DFT results

cubic LaNiSb (No. 216)
functional: the relaxation of a second structure type (r2SCAN)
calculated Kohn–Sham gap of the ZrBeSi-type polymorph relative to the original structure: -0.57 eV
ΔV/V_0 (original phase → ZrBeSi-type): -0.7 %

CrZr2S4 (C2/m)
functional: DFT (r2SCAN)
modulus of rigidity: 46.3 GPa
modulus of elasticity in tension: 113 GPa

rhombohedral BaMnF6 (No. 166)
functional: r2SCAN+U
cell volume per atom: 13.8 Å³ per atom

tetragonal Ca2Cu6As5 (No. 139), (105) facet
functional: DFT (r2SCAN)
γ_surf: 0.51 J m⁻²

trigonal TiNb2C3 (No. 164)
functional: DFT (r2SCAN)
bulk modulus B: 295 GPa

monoclinic BaMo4Sb2O16 (No. 15)
functional: r2SCAN+rVV10
modulus of rigidity: 21 GPa
modulus of elasticity in tension: 52 GPa

orthorhombic BaGaH5 (No. 31), (111) facet
functional: DFT (r2SCAN)
γ_surf: 0.32 J m⁻²

tetragonal Mg2SnGeN4 (No. 121), (211) facet
functional: DFT (r2SCAN)
remark: may be polar
γ_surf: 2.01 J m⁻²

Ag2CdGeTe4 (I-4)
functional: hybrid DFT (HSE06)
calculated E_g (direct): 0.79 eV

hexagonal Nb4AlC3 (No. 194)
functional: PBEsol+DMFT at 600 K with a fixed double counting, paramagnetic
PM-state E_gap (DMFT): 0.0 eV
correlation-induced mass enhancement calculated with DMFT: 1.07
linear specific-heat coefficient γ (DMFT, per f.u.): 5.9 mJ/(mol K²)
DMFT instantaneous local magnetic moment: 1.695 Bohr magnetons
local magnetic moment at long times in dynamical mean-field theory: 0.00 Bohr magnetons
experiment: band gap = 0 eV (Ti4AlN3 type, metallic, no gap)

rhombohedral ZnInGaO4 (No. 160)
functional: DFT (r2SCAN)
magnetic moment: 0.00 Bohr magnetons per atom

hexagonal Ti3C2S (No. 194)
functional: DFT (r2SCAN)
calculated electronic band gap: 0.00 eV

hexagonal DyCo3NiC (No. 191)
functional: DFT (r2SCAN)
remark: 4f moments left out; the magnetic order is undecided
magnetic moment: 0.33 Bohr magnetons per atom

orthorhombic NiThO3 (No. 62)
functional: a study of an altermagnet's splitting in HSE06 (with r2SCAN+U's k-mesh correction)
remark: from a coarse k-mesh
mean AM spin splitting at the HSE06 level: 0.021 eV

ZrFeCo (Imma)
functional: the RPA on formation and cohesion (on r2SCAN's orbitals)
atomisation energy per atom within the random phase approximation (RPA): 5.04 eV atom⁻¹

Heusler Rh2NiSn, u: 5.0, double counting: fixed, bands: pbesol, kelvin: 600
functional: PBEsol+DMFT at 600 K with U = 5 eV and a fixed double counting, paramagnetic
PM-state E_gap (DMFT): 0.0 eV
correlation-induced mass enhancement calculated with DMFT: 1.68
linear specific-heat coefficient γ (DMFT, per f.u.): 34.2 mJ/(mol K²)
largest long-lived local moment of the paramagnet along a single axis from dynamical mean-field theory: 0.50 Bohr magnetons
max. local √⟨m_z²⟩ (DMFT): 1.16 Bohr magnetons

monoclinic C7H4OClF (No. 14), (10-1) facet
functional: r2SCAN+rVV10
γ_surf: 0.11 J m⁻²

tetragonal CdBeGe2N4 (No. 82)
functional: DFT (r2SCAN)
cell volume per atom: 11.1 Å³ per atom

CuPt-ordered Ga0.5Al0.5As (No. 160)
functional: the RPA on the bulk modulus (on r2SCAN's orbitals)
random phase approximation (RPA) bulk modulus B: 73.7 GPa

tetragonal Ag2HgSiTe4 (No. 82)
functional: DFT (r2SCAN)
crystal density: 6.26 g/cm^3
ΔE vs. competing phases: -4 meV per atom
cohesive energy E_c: 2.63 eV atom⁻¹

orthorhombic Ag3SbTe3 (No. 62)
functional: r2SCAN+D4
calculated E_g (direct): 1.24 eV

tetragonal GaGe2Sb (No. 122), (111) facet
functional: r2SCAN+rVV10
γ_surf: 0.90 J m⁻²

wulfenite (PbMoO4)
functional: DFT (r2SCAN)
crystal density: 6.79 g/cm^3
ΔE vs. competing phases: -87 meV per atom
cohesive energy E_c: 5.28 eV atom⁻¹
experiment: density = 6.816 g/cm³ (wulfenite (scheelite type), 298 K, X-ray density, X-ray diffraction)

calcium ferrite-type CaAl2O4 (No. 62)
functional: DFT (r2SCAN)
magnetic moment: 0.00 Bohr magnetons per atom